First-principles data

Hg5STe4 (#160) by GGA-PBEsol → volume 32.7 Å³ per atom
C3NNb2Zr2 (#166) by GGA-PBEsol → volume 11.7 Å³ per atom